DD-PBE0 gives a neutral interstitial Fe atom in silicon dioxide (SiO<sub>2</sub>) (space group P1, No. 1) (48-atom simulation cell) a calculated gap between filled and empty levels of 4.636 eV, a net spin moment of the cell of 4 μB and a largest spin moment on one atom of 3.794 μB.
r²SCAN+D3(BJ) gives I substituting for S (site 4 of 5) in Sn<sub>2</sub>Hf<sub>2</sub>S<sub>5</sub>Se<sub>3</sub> (space group P3m1, No. 156) (1-in-15 replacement) a calculated gap between filled and empty levels of 0.000 eV.
HSE06+D3(BJ) predicts that a neutral Mo vacancy (site 4 of 4) in Mo<sub>2</sub>S<sub>3</sub>Se (space group R3m, No. 160) (36-atom simulation cell) has a calculated gap between filled and empty levels of 0.000 eV.
DFT (PBEsol) predicts that Ru substituting for Si in C-type lutetium disilicate (1-in-6 replacement) has a calculated gap between filled and empty levels of 1.151 eV.
hybrid DFT (HSE06) predicts that P substituting for Bi (3-fold site) in laitakarite (Bi<sub>4</sub>Se<sub>3</sub>) (space group R-3m, No. 166) (1-in-16 replacement) has a calculated gap between filled and empty levels of 0.053 eV.
DFT (r2SCAN) gives a neutral Si vacancy (site 2 of 5) in Si<sub>4</sub>C (space group C2, No. 5) (40-atom simulation cell) a calculated gap between filled and empty levels of 0.000 eV.
r²SCAN+rVV10 gives Au substituting for As (6-fold site) in α-As2Te3 (space group C2/m) (1 in 12) a calculated gap between filled and empty levels of 0.000 eV.
DFT (r2SCAN) predicts that Sc substituting for Y (6-fold site) in Y7FeI12 (space group R-3) (1 in 14) has a calculated gap between filled and empty levels of 0.000 eV.
hybrid DFT (HSE06) predicts that Fe substituting for In (next to 4 Sb) in In<sub>5</sub>P<sub>2</sub>AsSb<sub>2</sub> (space group F222, No. 22) (1-in-15 replacement) has a calculated gap between filled and empty levels of 0.000 eV, a net spin moment of the cell of 3 μB and a largest spin moment on one atom of 3.330 μB.
PBEsol+D3(BJ) predicts that a neutral In-on-P antisite (next to 4 In) in In6AlP2As5 (space group Cm) (42-atom cell) (remark: doubtful: the moment doesn't fit the electron count, so bands are partly filled on this k-mesh) has a calculated gap between filled and empty levels of 0.000 eV.
N12 predicts that a neutral Li interstitial in InAl5N5P (space group Cm) (36-atom cell) has a calculated gap between filled and empty levels of 0.000 eV.
hybrid DFT (HSE06) gives In substituting for Pb (site 2 of 6) in Pb6SSe3Te2 (space group Pmm2) (1 in 12) a calculated gap between filled and empty levels of 0.000 eV.
hybrid DFT (HSE06) gives Ag<sub>2</sub>BaGeSeTe<sub>3</sub> (space group P1, No. 1) a calculated gap between filled and empty levels of 0.691 eV.
DFT (PBEsol) predicts that Ga substituting for Hg (next to 1 Se and 3 Te) in Hg8SeTe7 (space group P-42m) (12.5% Ga) has a calculated gap between filled and empty levels of 0.000 eV.
DFT (PBEsol) predicts that a neutral O vacancy (site 6 of 6) in FeLiO<sub>3</sub> (space group P1, No. 1) (30-atom simulation cell) (remark: not the ground state) has a calculated gap between filled and empty levels of 0.021 eV.
HISS predicts that Ta substituting for V in VAl4O7 (space group Cmcm) (1 in 4) has a calculated gap between filled and empty levels of 1.669 eV, a net spin moment of the cell of 6 μB and a largest spin moment on one atom of 2.465 μB.
DFT (r2SCAN) predicts that As substituting for Se in Hg<sub>3</sub>CdSe<sub>4</sub> (space group I-42m, No. 121) (1-in-16 replacement) (remark: doubtful: the moment doesn't fit the electron count, so bands are partly filled on this k-mesh) has a calculated gap between filled and empty levels of 0.000 eV.
hybrid DFT (HSE06) predicts that a neutral Ga vacancy (site 3 of 6) in Ga<sub>6</sub>InAsSb<sub>6</sub> (space group P1, No. 1) (42-atom simulation cell) has a calculated gap between filled and empty levels of 0.000 eV.
DFT (PBEsol) predicts that a neutral F vacancy in V<sub>2</sub>BaF<sub>6</sub> (space group P-31m, No. 162) (27-atom simulation cell) (remark: not the ground state) has a calculated gap between filled and empty levels of 0.132 eV.
hybrid DFT (HSE06) gives a neutral In vacancy (site 5 of 8) in In<sub>8</sub>P<sub>3</sub>As<sub>5</sub> (space group R3m, No. 160) (48-atom simulation cell) (remark: doubtful: a hybrid seldom loses a moment, so this one has probably kept a false state from its start) a calculated gap between filled and empty levels of 0.000 eV, a net spin moment of the cell of 0.006 μB and a largest spin moment on one atom of 0.437 μB.
DFT (r2SCAN) gives Re substituting for Hg in SnHgCu<sub>2</sub>Te<sub>4</sub> (space group I-42m, No. 121) (1-in-4 replacement) (remark: doubtful: the moment doesn't fit the electron count, so bands are partly filled on this k-mesh) a calculated gap between filled and empty levels of 0.000 eV.
PBEsol+D3(BJ) gives Sb substituting for Te (next to 4 Hg) in Hg3ZnSeTe3 (space group R3m) (1 in 12) (remark: doubtful: the moment doesn't fit the electron count, so bands are partly filled on this k-mesh) a calculated gap between filled and empty levels of 0.000 eV.
DFT (r2SCAN) gives As substituting for N (site 1 of 8) in Al<sub>3</sub>Ga<sub>3</sub>In<sub>2</sub>N<sub>8</sub> (space group R3m, No. 160) (12.5% As doping) a calculated gap between filled and empty levels of 0.000 eV.
hybrid DFT (HSE06) gives Hf substituting for Zr in ZrTiGe2Te2 (space group P4mm) (1 in 4) a calculated gap between filled and empty levels of 0.000 eV.